Calculated properties

formula, space group, system, theory, remark, result
Ca2MgS3, P-3m1, "Li substituting for Mg, 1 in 4", r2SCAN+D3(BJ), doubtful: it includes the strain energy of another functional's geometry, substitution energy 2.32 eV
Fe3Ru5Co2Ni4, Amm2, -, r2SCAN meta-GGA, -, mass per unit volume 10.07 g/cm^3; mean NN distance 2.515 angstrom; length of lattice vector a 3.571 angstrom; b-axis lattice constant 3.686 angstrom; lattice constant c 25.69 angstrom; average bond length from Fe to its 8 closest atoms 2.567 angstrom